Simulation summary

According to GGA-PBEsol, a (110)-oriented Ni₂CoB surface [Cmcm, #63] (slab thickness = 12.9 Å) has a work function of 4.87 eV.
According to optB88-vdW, a (101)-oriented Ru₄WTi₅ surface [P4/mmm, #123] (slab thickness = 9.0 Å) has a work function of 3.33 eV.
At the DFT-LDA level, the (11-20) surface of Ir3Co4 [R-3m] (3.9 Å film) shows a work function of 4.45 eV.
According to r2SCAN+SOC, a (110)-oriented AgAuMg₂ surface [Fm-3m, #225] (slab thickness = 4.6 Å) has a work function of 3.82 eV.
According to r²SCAN, a (100)-oriented Sr₄Sb₂N surface [I4/mmm, #139] (slab thickness = 10.0 Å) has a work function of 3.62 eV.
At the GGA-PBEsol level, a (110)-oriented AlCuNi surface [I4mm, #107] (slab thickness = 6.2 Å) shows a work function of 4.85 eV.
According to MVS, an isolated sheet of 1T-NbTe₂ [P-3m1, #164] (2-layer-thick film) has a work function of 4.91 eV.
At the BEEF-vdW level, the (110) surface of RhPdZnAl [P4mm] (10.7 Å film) shows a work function of 4.98 eV.